r2SCAN gives YLa3O6 (No. 148) a maximum phonon frequency of 586 cm⁻¹, a frequency of the highest longitudinal optical (LO) mode at the Γ point of 566 cm⁻¹, a ⟨ω_ph⟩ of 269 cm⁻¹, a Debye temperature θ_D from the average phonon frequency of 515 K, a maximum phonon gap width Δω_max of 39 cm⁻¹ and a zero-point vibrational energy (ZPVE) of 49.9 meV atom⁻¹.
r2SCAN gives pyrite-type SiP2 (No. 205) a maximum phonon frequency of 498 cm⁻¹, a ⟨ω_ph⟩ of 313 cm⁻¹, a Debye temperature θ_D from the average phonon frequency of 601 K, a maximum phonon gap width Δω_max of 59 cm⁻¹, a zero-point vibrational energy (ZPVE) of 58.2 meV atom⁻¹ and a c_v at 298 K of 0.682 kJ/(kg K).
r2SCAN+rVV10 predicts that SbP5 (No. 8) has a maximum phonon frequency of 460 cm⁻¹, a ⟨ω_ph⟩ of 250 cm⁻¹, a Debye temperature θ_D from the average phonon frequency of 479 K, a maximum phonon gap width Δω_max of 16 cm⁻¹, a zero-point vibrational energy (ZPVE) of 46.5 meV atom⁻¹ and a c_v at 298 K of 0.468 kJ/(kg K).
r2SCAN+rVV10 gives Al2KBr7 (No. 14) a maximum phonon frequency of 459 cm⁻¹, a ⟨ω_ph⟩ of 146 cm⁻¹, a Debye temperature θ_D from the average phonon frequency of 280 K, a maximum phonon gap width Δω_max of 75 cm⁻¹, a zero-point vibrational energy (ZPVE) of 27.1 meV atom⁻¹ and a c_v at 298 K of 0.357 kJ/(kg K).
r2SCAN predicts that Y2CaO4 (No. 63) has a maximum phonon frequency of 615 cm⁻¹, a frequency of the highest longitudinal optical (LO) mode at the Γ point of 615 cm⁻¹, a ⟨ω_ph⟩ of 300 cm⁻¹, a Debye temperature θ_D from the average phonon frequency of 575 K, a maximum phonon gap width Δω_max of 0 cm⁻¹ and a zero-point vibrational energy (ZPVE) of 55.8 meV atom⁻¹.
r2SCAN gives Sn2Ir (No. 225) a maximum phonon frequency of 180 cm⁻¹, a ⟨ω_ph⟩ of 121 cm⁻¹, a Debye temperature θ_D from the average phonon frequency of 233 K, a maximum phonon gap width Δω_max of 0 cm⁻¹, a zero-point vibrational energy (ZPVE) of 22.5 meV atom⁻¹ and a c_v at 298 K of 0.169 kJ/(kg K).
r2SCAN predicts that Ru7Sc4Ge6 (No. 229) has a maximum phonon frequency of 295 cm⁻¹, a ⟨ω_ph⟩ of 175 cm⁻¹, a Debye temperature θ_D from the average phonon frequency of 335 K, a maximum phonon gap width Δω_max of 0 cm⁻¹, a zero-point vibrational energy (ZPVE) of 32.5 meV atom⁻¹ and a c_v at 298 K of 0.301 kJ/(kg K).
r2SCAN+rVV10 gives SnSc2Te4 (No. 12) (remark: may be too low, without LO-TO splitting) a maximum phonon frequency of 255 cm⁻¹.
r2SCAN gives Ga5Co6Fe (No. 65) a maximum phonon frequency of 291 cm⁻¹, a ⟨ω_ph⟩ of 199 cm⁻¹, a Debye temperature θ_D from the average phonon frequency of 382 K, a maximum phonon gap width Δω_max of 0 cm⁻¹, a zero-point vibrational energy (ZPVE) of 37.1 meV atom⁻¹ and a c_v at 298 K of 0.364 kJ/(kg K).
r2SCAN predicts that PtCuY2Ba2O8 (No. 62) has a maximum phonon frequency of 683 cm⁻¹, a frequency of the highest longitudinal optical (LO) mode at the Γ point of 681 cm⁻¹, a ⟨ω_ph⟩ of 290 cm⁻¹, a Debye temperature θ_D from the average phonon frequency of 557 K, a maximum phonon gap width Δω_max of 14 cm⁻¹ and a zero-point vibrational energy (ZPVE) of 54.0 meV atom⁻¹.
r2SCAN+rVV10 gives AlBa2LiS4 (No. 11) a maximum phonon frequency of 506 cm⁻¹, a frequency of the highest longitudinal optical (LO) mode at the Γ point of 506 cm⁻¹, a ⟨ω_ph⟩ of 211 cm⁻¹, a Debye temperature θ_D from the average phonon frequency of 405 K, a maximum phonon gap width Δω_max of 11 cm⁻¹ and a zero-point vibrational energy (ZPVE) of 39.2 meV atom⁻¹.
r2SCAN+rVV10 predicts that C5H5BF4KNO (No. 57) has a maximum phonon frequency of 3541 cm⁻¹, a frequency of the highest longitudinal optical (LO) mode at the Γ point of 3541 cm⁻¹, a ⟨ω_ph⟩ of 891 cm⁻¹, a Debye temperature θ_D from the average phonon frequency of 1708 K, a maximum phonon gap width Δω_max of 1492 cm⁻¹ and a zero-point vibrational energy (ZPVE) of 165.6 meV atom⁻¹.
r2SCAN gives Na2C2O4N8·3H2O (C2) a maximum phonon frequency of 3714 cm⁻¹, a frequency of the highest longitudinal optical (LO) mode at the Γ point of 3713 cm⁻¹, a ⟨ω_ph⟩ of 849 cm⁻¹, a Debye temperature θ_D from the average phonon frequency of 1629 K, a maximum phonon gap width Δω_max of 1807 cm⁻¹ and a zero-point vibrational energy (ZPVE) of 157.9 meV atom⁻¹.
r2SCAN gives ErRbO2 (No. 166) a maximum phonon frequency of 522 cm⁻¹, a frequency of the highest longitudinal optical (LO) mode at the Γ point of 507 cm⁻¹, a ⟨ω_ph⟩ of 243 cm⁻¹, a Debye temperature θ_D from the average phonon frequency of 467 K, a maximum phonon gap width Δω_max of 36 cm⁻¹ and a zero-point vibrational energy (ZPVE) of 45.3 meV atom⁻¹.
r2SCAN+U predicts that Ti6BaO12 (No. 12) (remark: has imaginary modes; may be too low, without LO-TO splitting) has a maximum phonon frequency of 818 cm⁻¹.
r2SCAN+rVV10 predicts that InMgSb (No. 62) has a maximum phonon frequency of 248 cm⁻¹, a ⟨ω_ph⟩ of 118 cm⁻¹, a Debye temperature θ_D from the average phonon frequency of 226 K, a maximum phonon gap width Δω_max of 48 cm⁻¹, a zero-point vibrational energy (ZPVE) of 21.9 meV atom⁻¹ and a c_v at 298 K of 0.277 kJ/(kg K).
r2SCAN+U gives FeBi12O20 (No. 23) a maximum phonon frequency of 652 cm⁻¹, a frequency of the highest longitudinal optical (LO) mode at the Γ point of 641 cm⁻¹, a ⟨ω_ph⟩ of 263 cm⁻¹, a Debye temperature θ_D from the average phonon frequency of 505 K, a maximum phonon gap width Δω_max of 41 cm⁻¹ and a zero-point vibrational energy (ZPVE) of 49.0 meV atom⁻¹.
r2SCAN+U gives InCoBa2O5 (No. 4) a maximum phonon frequency of 712 cm⁻¹, a frequency of the highest longitudinal optical (LO) mode at the Γ point of 712 cm⁻¹, a ⟨ω_ph⟩ of 265 cm⁻¹, a Debye temperature θ_D from the average phonon frequency of 508 K, a maximum phonon gap width Δω_max of 84 cm⁻¹ and a zero-point vibrational energy (ZPVE) of 49.3 meV atom⁻¹.
r2SCAN+U predicts that CrVO4-type TiPO4 has a maximum phonon frequency of 1183 cm⁻¹, a frequency of the highest longitudinal optical (LO) mode at the Γ point of 1182 cm⁻¹, a ⟨ω_ph⟩ of 505 cm⁻¹, a Debye temperature θ_D from the average phonon frequency of 970 K, a maximum phonon gap width Δω_max of 239 cm⁻¹ and a zero-point vibrational energy (ZPVE) of 94.0 meV atom⁻¹.
r2SCAN predicts that PdTb2BaO5 (No. 127) has a maximum phonon frequency of 712 cm⁻¹, a ⟨ω_ph⟩ of 279 cm⁻¹, a Debye temperature θ_D from the average phonon frequency of 535 K, a maximum phonon gap width Δω_max of 125 cm⁻¹, a zero-point vibrational energy (ZPVE) of 51.9 meV atom⁻¹ and a c_v at 298 K of 0.292 kJ/(kg K).
r2SCAN predicts that Sr6ScGaB6O18 (No. 148) has a maximum phonon frequency of 1361 cm⁻¹, a frequency of the highest longitudinal optical (LO) mode at the Γ point of 1347 cm⁻¹, a ⟨ω_ph⟩ of 479 cm⁻¹, a Debye temperature θ_D from the average phonon frequency of 919 K, a maximum phonon gap width Δω_max of 252 cm⁻¹ and a zero-point vibrational energy (ZPVE) of 89.1 meV atom⁻¹.
r2SCAN predicts that Nb2SnF11 (No. 72) (remark: has imaginary modes; may be too low, without LO-TO splitting) has a maximum phonon frequency of 660 cm⁻¹.
r2SCAN+rVV10 gives Cu2SO4 (No. 70) a maximum phonon frequency of 1184 cm⁻¹, a frequency of the highest longitudinal optical (LO) mode at the Γ point of 1184 cm⁻¹, a ⟨ω_ph⟩ of 428 cm⁻¹, a Debye temperature θ_D from the average phonon frequency of 822 K, a maximum phonon gap width Δω_max of 314 cm⁻¹ and a zero-point vibrational energy (ZPVE) of 79.7 meV atom⁻¹.
r2SCAN gives KBaPO4 (Pnma) a maximum phonon frequency of 1100 cm⁻¹, a frequency of the highest longitudinal optical (LO) mode at the Γ point of 1099 cm⁻¹, a ⟨ω_ph⟩ of 386 cm⁻¹, a Debye temperature θ_D from the average phonon frequency of 741 K, a maximum phonon gap width Δω_max of 349 cm⁻¹ and a zero-point vibrational energy (ZPVE) of 71.8 meV atom⁻¹.
r2SCAN predicts that Al2CuIr (No. 67) has a maximum phonon frequency of 530 cm⁻¹, a ⟨ω_ph⟩ of 229 cm⁻¹, a Debye temperature θ_D from the average phonon frequency of 440 K, a maximum phonon gap width Δω_max of 0 cm⁻¹, a zero-point vibrational energy (ZPVE) of 42.7 meV atom⁻¹ and a c_v at 298 K of 0.286 kJ/(kg K).
r2SCAN+U gives Fe4Sr2Ba2O11 (No. 65) (remark: may be too low, without LO-TO splitting) a maximum phonon frequency of 613 cm⁻¹.
r2SCAN+U gives FeNaCs2F6 (No. 225) a maximum phonon frequency of 488 cm⁻¹, a ⟨ω_ph⟩ of 210 cm⁻¹, a Debye temperature θ_D from the average phonon frequency of 403 K, a maximum phonon gap width Δω_max of 43 cm⁻¹, a zero-point vibrational energy (ZPVE) of 39.1 meV atom⁻¹ and a c_v at 298 K of 0.489 kJ/(kg K).
r2SCAN gives LaKP4O12 (No. 4) a maximum phonon frequency of 1324 cm⁻¹, a frequency of the highest longitudinal optical (LO) mode at the Γ point of 1324 cm⁻¹, a ⟨ω_ph⟩ of 501 cm⁻¹, a Debye temperature θ_D from the average phonon frequency of 961 K, a maximum phonon gap width Δω_max of 106 cm⁻¹ and a zero-point vibrational energy (ZPVE) of 93.1 meV atom⁻¹.
r2SCAN+rVV10 gives tetragonal BiOBr a maximum phonon frequency of 526 cm⁻¹, a frequency of the highest longitudinal optical (LO) mode at the Γ point of 526 cm⁻¹, a ⟨ω_ph⟩ of 191 cm⁻¹, a Debye temperature θ_D from the average phonon frequency of 367 K, a maximum phonon gap width Δω_max of 82 cm⁻¹ and a zero-point vibrational energy (ZPVE) of 35.6 meV atom⁻¹. Measurements on it find a Debye temperature of 168 K (matlockite (PbFCl type), single crystal).
r2SCAN predicts that WC-type ZrTe (remark: may be too low, without LO-TO splitting) has a maximum phonon frequency of 216 cm⁻¹.
r2SCAN+U predicts that Ta2Ni2Mg2O9 (No. 165) has a maximum phonon frequency of 811 cm⁻¹, a ⟨ω_ph⟩ of 375 cm⁻¹, a Debye temperature θ_D from the average phonon frequency of 719 K, a maximum phonon gap width Δω_max of 8 cm⁻¹, a zero-point vibrational energy (ZPVE) of 69.7 meV atom⁻¹ and a c_v at 298 K of 0.418 kJ/(kg K).
r2SCAN gives Cs2Mo3O12Se (No. 173) a maximum phonon frequency of 979 cm⁻¹, a frequency of the highest longitudinal optical (LO) mode at the Γ point of 979 cm⁻¹, a ⟨ω_ph⟩ of 360 cm⁻¹, a Debye temperature θ_D from the average phonon frequency of 691 K, a maximum phonon gap width Δω_max of 137 cm⁻¹ and a zero-point vibrational energy (ZPVE) of 66.9 meV atom⁻¹.